Calculated properties

With r²SCAN, we obtain for WCo₃CuAl₃ [P4mm] a V/N of 12.8 A^3/atom. With r²SCAN, we obtain for YHf₂NbO₈ [I-4m2] a V/N of 13.5 A^3/atom. With PET-OMAD-S+D3(BJ) (machine-learned potential), we obtain for In₅AlAs₂P₄ [P1] a V/N of 24.6 A^3/atom. Calculations on CdGa4Sb4S [R3m] (+2.4% uniaxial strain along [11-20]) with r²SCAN yield a V/N of 28.6 A^3/atom.